- trigonal Hf<sub>2</sub>Zr<sub>2</sub>S<sub>7</sub>Se in P3m1, trigonal, uniaxial strain ε = -1% along [0001]: MACE-MPA-0+D3(BJ) (machine-learned potential) volume 22.0 Å³/atom
- monoclinic Cs<sub>2</sub>S<sub>5</sub> in C2/m, monoclinic: DFT-r2SCAN formation energy -0.66 eV/atom
- Ba2Pd6GeAs in R-3m: DFT (LDA) density of states within about 0.2 eV of the Fermi level 0.421 states/eV per atom
- tetragonal Mn<sub>3</sub>Co<sub>4</sub>Ga in I4<sub>1</sub>/amd, tetragonal: PBEsol+DMFT largest lasting moment of a d shell in the paramagnet 3.254 μB, largest instantaneous moment of a d shell 3.479 μB
- monoclinic CaMg<sub>5</sub>ZnCu in C2/m, monoclinic: DFT-r2SCAN formation energy -0.07 eV/atom
- monoclinic C<sub>7</sub>H<sub>6</sub>As<sub>2</sub> in P2<sub>1</sub>, monoclinic: HSE06+D3 density 2.079 g/cm³, mean distance to the nearest neighbour 1.231 Å, lattice constant a 8.074 Å, lattice constant b 6.074 Å, lattice constant c 8.513 Å, β of the conventional cell 113.3 °
- monoclinic HfZrTiNi<sub>4</sub>As<sub>3</sub>P in Pm, monoclinic, +1% biaxial strain parallel to (001): DFT-r2SCAN (remark: doubtful: the average over energy may be far from the value at the Fermi level itself, and can even change the other way) density of states within about 0.4 eV of the Fermi level 0.374 states/eV per atom
- orthorhombic Ti<sub>5</sub>NbIr<sub>6</sub> in Immm, orthorhombic: SevenNet-l3i5 (machine-learned potential) shear modulus (Hill average) 41.16 GPa, Young's modulus (Hill average) 116.6 GPa, Poisson's ratio (Hill average) 0.417, longitudinal speed of sound in a polycrystal 4.638 km/s, transverse speed of sound in a polycrystal 1.753 km/s, elastic Debye temperature 238.3 K
- Ru3Ag2Cu2 in I4mm: DFT-PBEsol formation energy 0.31 eV/atom
- CaSc2Pt3 in P4/mmm, +1.5% uniaxial strain along [001]: DFT-r2SCAN density of states within about 0.2 eV of the Fermi level 0.515 states/eV per atom, energy relative to the unstrained cell 1.159 meV/atom, uniaxial stress, positive in tension 1.374 GPa
- tetragonal NbW<sub>8</sub> in I4/mmm, tetragonal: OFR2 formation energy -0.03 eV/atom
- tetragonal RhSn<sub>2</sub> in I4/mcm, tetragonal, -2% biaxial strain parallel to (110): PBEsol+DMFT largest lasting moment of a d shell in the paramagnet 0.024 μB, largest instantaneous moment of a d shell 1.153 μB, mass enhancement of the quasiparticles 1.055